First-principles data

FeCo3B4 (Pm), Cu substituting for Co (site 3 of 3), 8.33% Cu by r²SCAN+rVV10 → density of states within about 0.4 eV of the Fermi energy 0.369 states/eV per atom, spin polarization near the Fermi level -15.38 %, net spin magnetization integrated over the cell 3.625 μB, largest local magnetic moment (spin contribution) 1.667 μB
Pt3PdSe8 (R-3m) by r²SCAN+D3(BJ) → density of states within about 0.4 eV of the Fermi energy 0.130 states/eV per atom
Ni35Si (P-6m2) by r2SCAN → density of states within about 0.4 eV of the Fermi energy 1.381 states/eV per atom, spin polarization near the Fermi level -75.12 %, largest local magnetic moment (spin contribution) 0.702 μB
TaNbNi (Fmmm), neutral Ni vacancy, 36-atom cell by PBEsol → density of states within about 0.4 eV of the Fermi energy 1.005 states/eV per atom
K2AgVCl6 (P-3m1), neutral Ag-on-K antisite, 30-atom cell by LDA → density of states within about 0.4 eV of the Fermi energy 0.412 states/eV per atom, spin polarization near the Fermi level 99.33 %, net spin magnetization integrated over the cell 6 μB, largest local magnetic moment (spin contribution) 2.142 μB
ordered Hf<sub>0.5</sub>Ti<sub>0.5</sub>Te<sub>2</sub> (P2/m, no. 10) by r²SCAN+rVV10 → density of states within about 0.4 eV of the Fermi energy 0.383 states/eV per atom
PtRh<sub>2</sub>Y (C2/m, no. 12) by HSE06 → density of states within about 0.4 eV of the Fermi energy 0.452 states/eV per atom
CFe<sub>2</sub>Ge<sub>2</sub>LaY (Cm, no. 8), neutral hydrogen interstitial (H<sub>i</sub>), cell size N<sub>atoms</sub> = 28 by HSEsol → density of states within about 0.4 eV of the Fermi energy 0.341 states/eV per atom
C<sub>7</sub>Nb<sub>2</sub>Ta<sub>4</sub>Ti (Cm, no. 8), neutral tantalum antisite on the niobium site (TaNb) (site 2 of 2), cell size N<sub>atoms</sub> = 42 by r²SCAN-L (remark: doubtful) → density of states within about 0.4 eV of the Fermi energy 0.344 states/eV per atom
CeNi<sub>2</sub>P<sub>2</sub> (I4/mmm, no. 139), neutral cerium vacancy (VCe), cell size N<sub>atoms</sub> = 25 by optB86b-vdW (remark: doubtful: the average over energy may be far from the value at the Fermi level itself, and can even change the other way) → density of states within about 0.4 eV of the Fermi energy 1.517 states/eV per atom
SSnTe (P2<sub>1</sub>/m, no. 11) by HSEsol → density of states within about 0.4 eV of the Fermi energy 0.188 states/eV per atom
HfPt<sub>6</sub>Sc (P4/mmm, no. 123), neutral hafnium antisite on the scandium site (HfSc), cell size N<sub>atoms</sub> = 32 by SOGGA → density of states within about 0.4 eV of the Fermi energy 0.404 states/eV per atom
HfN<sub>6</sub>Nb<sub>2</sub>Ti<sub>3</sub> (P4/mmm, no. 123), substitutional zirconium impurity at the hafnium site (ZrHf), substitution level 1/4 by r²SCAN+SOC → density of states within about 0.4 eV of the Fermi energy 0.411 states/eV per atom
PSc<sub>3</sub> (Pnma, no. 62) by HSE06 → density of states within about 0.4 eV of the Fermi energy 0.530 states/eV per atom
Co<sub>4</sub>NbW (P-3m1, no. 164), substitutional iron impurity at the cobalt site (FeCo) (site 1 of 3), substitution level 1/24 by PBEsol → density of states within about 0.4 eV of the Fermi energy 1.448 states/eV per atom, spin polarization near the Fermi level -3.31 %, net spin magnetization integrated over the cell 4.337 μB, largest local magnetic moment (spin contribution) 1.411 μB
famatinite Cu<sub>3</sub>S<sub>4</sub>Sb, substitutional magnesium impurity at the copper site (MgCu) (site 2 of 2), substitution level 1/12 by LDA → density of states within about 0.4 eV of the Fermi energy 0.318 states/eV per atom
B<sub>4</sub>La<sub>3</sub> (Immm, no. 71), neutral boron vacancy (VB) (site 1 of 2), cell size N<sub>atoms</sub> = 35 by HSE06 → density of states within about 0.4 eV of the Fermi energy 0.528 states/eV per atom
Fe4CoPt3 (C2/m), Cu substituting for Pt (next to 4 Co and 8 Fe), 1 in 12 by r2SCAN (remark: doubtful: the cells may differ in a second way, such as a distortion that only some of them made, so their differences needn't come from the stated change) → density of states within about 0.4 eV of the Fermi energy 0.580 states/eV per atom, spin polarization near the Fermi level -56.30 %, net spin magnetization integrated over the cell 60.78 μB, largest local magnetic moment (spin contribution) 3.286 μB
GeSi<sub>6</sub>Sn<sub>5</sub> (Cm, no. 8), neutral silicon vacancy (VSi) (site 4 of 6), cell size N<sub>atoms</sub> = 36 by AM05 → density of states within about 0.4 eV of the Fermi energy 0.215 states/eV per atom
CoRh<sub>7</sub> (Fm-3m, no. 225), neutral cobalt vacancy (VCo), cell size N<sub>atoms</sub> = 32 by PBEsol (remark: not the ground state) → density of states within about 0.4 eV of the Fermi energy 1.334 states/eV per atom, spin polarization near the Fermi level 1.39 %, largest local magnetic moment (spin contribution) 1.996 μB
Mg2Pt5AsP (P4mm) by LDA → density of states within about 0.4 eV of the Fermi energy 0.306 states/eV per atom
AlBa<sub>2</sub>Te<sub>4</sub> (P2<sub>1</sub>/m, no. 11), substitutional arsenic impurity at the tellurium site (AsTe) (site 1 of 3), substitution level 1/16 by optPBE-vdW (remark: doubtful) → density of states within about 0.4 eV of the Fermi energy 0.210 states/eV per atom
zirconium ruthenium phosphide (ZrRuP) (P31m, no. 157) by AM05 (remark: doubtful: the average over energy may be far from the value at the Fermi level itself, and can even change the other way) → density of states within about 0.4 eV of the Fermi energy 0.523 states/eV per atom
AgF<sub>6</sub>TlV (F-43m, no. 216), neutral thallium vacancy (Vac<sub>Tl</sub>), cell size N<sub>atoms</sub> = 36 by r2SCAN → density of states within about 0.4 eV of the Fermi energy 0.359 states/eV per atom, spin polarization near the Fermi level 99.86 %, net spin magnetization integrated over the cell 3 μB, largest local magnetic moment (spin contribution) 0.784 μB
L12 InPt<sub>3</sub> (Pm-3m, no. 221) by optB88-vdW → density of states within about 0.4 eV of the Fermi energy 0.721 states/eV per atom
Hf3Zr3Ti2N8 (Cm), neutral Ti vacancy (site 2 of 2), 48-atom cell by HSE06 → density of states within about 0.4 eV of the Fermi energy 0.253 states/eV per atom
C<sub>3</sub>Lu<sub>7</sub>NY (Cm, no. 8) by PBEsol → density of states within about 0.4 eV of the Fermi energy 0.663 states/eV per atom, enthalpy of mixing ΔH<sub>mix</sub> from the R-3m end members Y<sub>8</sub>C<sub>3</sub>N and Lu<sub>8</sub>C<sub>3</sub>N 2.121 meV per atom
TaMoRu2Ni2Si6 (Cm) by r2SCAN → density of states within about 0.4 eV of the Fermi energy 0.382 states/eV per atom, enthalpy of mixing ΔH<sub>mix</sub> from the R3m end members TaRuNiSi<sub>3</sub> and MoRuNiSi<sub>3</sub> 3.497 meV per atom
Au<sub>5</sub>Cu (P-62m, no. 189), substitutional zinc impurity at the gold site (ZnAu) (next to 9 Au and 3 Cu), substitution level 1/30 by r²SCAN+rVV10 (remark: doubtful: the average over energy may be far from the value at the Fermi level itself, and can even change the other way) → density of states within about 0.4 eV of the Fermi energy 0.306 states/eV per atom
As<sub>2</sub>Ca<sub>3</sub>P (P-62m, no. 189) by PBEsol → density of states within about 0.4 eV of the Fermi energy 0.114 states/eV per atom
orthorhombic CuGeO3 (Pmma) by PBEsol+SOC → density of states within about 0.4 eV of the Fermi energy 0.200 states/eV per atom, largest local magnetic moment (spin contribution) 0.608 μB, largest orbital moment magnitude on any atom 0.039 μB
BiMg<sub>14</sub>Nb (P-6m2, no. 187), neutral magnesium vacancy (VMg) (next to 12 Mg), cell size N<sub>atoms</sub> = 48 by HSE06 → density of states within about 0.4 eV of the Fermi energy 0.403 states/eV per atom